Q: What does r²SCAN+rVV10 give for Cs2RbKI4 (P2/m)?
A: The average QTAIM charge of Cs is 0.81 e, the average QTAIM charge of Rb is 0.82 e, the average QTAIM charge of K is 0.84 e and the average QTAIM charge of I is -0.82 e.

Task: estimate the DFT-r2SCAN result for Na2LiAlF6 (P21/c).
Answer: average QTAIM charge of Na 0.91 e, average QTAIM charge of Li 0.92 e, average QTAIM charge of Al 2.63 e and average QTAIM charge of F -0.90 e

Q: What does r²SCAN+rVV10 give for RbCeBeSe3 (No. 11)?
A: The average QTAIM charge of Rb is 0.82 e, the average QTAIM charge of Ce is 1.80 e, the average QTAIM charge of Be is 1.63 e and the average QTAIM charge of Se is -1.41 e.

Task: estimate the DFT-r2SCAN result for MnAlCr2Se6 (No. 146).
Answer: average QTAIM charge of Mn 1.20 e, average QTAIM charge of Al 2.21 e, average QTAIM charge of Cr 1.26 e and average QTAIM charge of Se -0.99 e